First-principles data

When Ca2Ag3Zn4 (Fmmm) is calculated with r²SCAN, the hyperbolic spectral bandwidth Δ(ħω) is 0.00 eV and the interband ε2 averaged over 800–2500 nm is 56.
We ran r²SCAN on tetragonal Ir2 Mn1 Mo1 (P4/mmm, No. 123) and found that its magnetization is 0.29 T and its spin polarization at EF is -13 %.
We ran r2SCAN+rVV10 on tetragonal Bi2 Ca2 Cs1 Rb1 (P4mm, No. 99) and found that its volume per atom is 43.3 Å³ per atom.
We ran r2SCAN+rVV10 on hexagonal Ba1 Cs1 Sb1 (P6₃/mmc, No. 194) and found that its hole effective mass mh* in the (001) plane is 0.33 m_0 and its hole effective mass along the c axis is 0.12 m_0.
We ran r²SCAN on rhombohedral Li3 Sc3 Se8 Ti1 (R3̄m, No. 166) and found that its ab-plane effective electron mass is 0.94 m_0 and its electron effective mass along c is 2.8 m_0.
When RbPb2Br5 (I4/mcm) is calculated with r2SCAN with spin–orbit coupling, the spin-splitting energy ΔE (VB) is 0.00 meV, the coefficient α of the SOC-induced valence-band spin splitting is 0.00 eV Å, the energy separation of the spin-split conduction bands is 0.00 meV and the spin-splitting strength α in the conduction band is 0.00 eV Å.
When trigonal Mo2 O8 Zr1 (P3̄m1, No. 164) is calculated with r²SCAN, the Mo NQCC (absolute value) is 0.331 MHz and the highest-frequency Mo NQR line is 0.099 MHz.
We ran r2SCAN+rVV10 on BaSrSn2Bi (Imm2) and found that its Drude plasma frequency is 2.64 eV, its rms band velocity at the Fermi level is 5.14 ×10⁵ m/s, its interconnect figure of merit ρλ is 38.3 ×10⁻¹⁶ Ω m², its lowest Drude plasma frequency is 2.46 eV, its maximum Drude plasma frequency is 2.88 eV and its electrical resistivity times electron mean free path (ρ·λ) for transport along the best axis is 33.6 ×10⁻¹⁶ Ω m².
When tetragonal In3 La5 O1 (I4/mcm, No. 140) is calculated with r²SCAN, the ε2 at 0.5 eV excluding the intraband (Drude) term is 58, the ε2 at 0.75 eV excluding the intraband (Drude) term is 38, the ε2 at 1 eV excluding the intraband (Drude) term is 37, the ε2 at 1.25 eV excluding the intraband (Drude) term is 30, the ε2 at 1.5 eV excluding the intraband (Drude) term is 20 and the ε2 at 2 eV excluding the intraband (Drude) term is 15.
When tetragonal Pd2 Rh1 Sn1 (I4̄m2, No. 119) is calculated with r²SCAN, the hyperbolic spectral bandwidth Δ(ħω) is 0.00 eV and the interband ε2 averaged over 800–2500 nm is 32.
When tetragonal Al12 Ge1 Zn3 (P4/mmm, No. 123) is calculated with r²SCAN (remark: metallic, and in good metals electrons carry most of the heat), the K/G is 3.12, the longitudinal wave velocity is 5.66 km s⁻¹, the transverse sound velocity is 2.68 km s⁻¹, the average sound velocity is 3.02 km s⁻¹, the θ_Debye is 358 K and the lower limit of lattice thermal conductivity is 0.97 W/m-K.
We ran r2SCAN+rVV10 on tetragonal Bi5 I1 Sr8 (I4̄, No. 82) and found that its K/G is 1.59, its longitudinal wave velocity is 3.08 km s⁻¹, its transverse sound velocity is 1.80 km s⁻¹, its average sound velocity is 2.00 km s⁻¹, its θ_Debye is 179 K and its lower limit of lattice thermal conductivity is 0.33 W/m-K.
We ran r²SCAN on tetragonal ordered Mg₀.₇₅Zn₀.₂₅Pd₃ (P4/mmm, No. 123) and found that its computed E_gap is 0.00 eV.
When monoclinic Cl6 K3 Mo1 (P2₁/c, No. 14) is calculated with r2SCAN+U+rVV10, the average atomic basin volume of potassium from Bader analysis is 21.0 Å^3, the average atomic basin volume of molybdenum from Bader analysis is 14.0 Å^3 and the average atomic basin volume of chlorine from Bader analysis is 31.6 Å^3.
When tetragonal Rh4 Ru1 Ti5 (P4/mmm, No. 123) is calculated with r²SCAN, the abs. cross section per particle volume (small sphere in water, 400–700 nm) is 9.2 μm²/μm³ and the abs. cross section per particle volume (small sphere in water, 700–1350 nm) is 7.2 μm²/μm³.
When rhombohedral Ag1 Mg3 Pd4 (R3̄m, No. 166) is calculated with r²SCAN, the ε2 at 0.5 eV excluding the intraband (Drude) term is 76, the ε2 at 0.75 eV excluding the intraband (Drude) term is 33, the ε2 at 1 eV excluding the intraband (Drude) term is 18, the ε2 at 1.25 eV excluding the intraband (Drude) term is 11, the ε2 at 1.5 eV excluding the intraband (Drude) term is 11 and the ε2 at 2 eV excluding the intraband (Drude) term is 11.
When monoclinic As1 La4 S1 Te2 (P2/m, No. 10) is calculated with r2SCAN+rVV10, the elastic modulus c46 is 24.6 GPa.
We ran r²SCAN on tetragonal Cl4 Gd1 Li1 (I4₁/a, No. 88) and found that its hole effective mass mh* in the (001) plane is 6.8 m_0 and its hole effective mass along the c axis is 1.5 m_0.
When K3YIr2O9 (P63/mmc) is calculated with r²SCAN, the E_coh (SOC) is 4.71 eV/atom.
When tetragonal Cu1 Ga3 La2 Pt4 (P4̄m2, No. 115) is calculated with r²SCAN, the per-atom electron population of the occupied Cu(3d) states is 9.7, the normalized first moment of the occupied Cu 3d projected density of states about EF is -2.79 eV, the per-atom electron population of the occupied Ga(4s) states is 1.2, the normalized first moment of the occupied Ga 4s projected density of states about EF is -6.95 eV, the per-atom electron population of the occupied Ga(4p) states is 2.2 and the normalized first moment of the occupied Ga 4p projected density of states about EF is -3.42 eV.
We ran r²SCAN on Mg2Ni3Si (P63/mmc) and found that its Ni 3d PDOS at EF (states/eV/Ni atom) is 0.48 and its Si 3p PDOS at EF (states/eV/Si atom) is 0.43.
We ran r2SCAN+rVV10 on rhombohedral Ba1 Cl6 In2 Sr1 (R3, No. 146) and found that its ΔHf is -2.09 eV/atom.
When trigonal Ce2 O6 Pu1 (P3̄m1, No. 164) is calculated with HSE, the computed E_gap is 2.47 eV.
We ran HSE on Li2CuSiS4 (Pmn21) and found that its computed E_gap is 1.22 eV.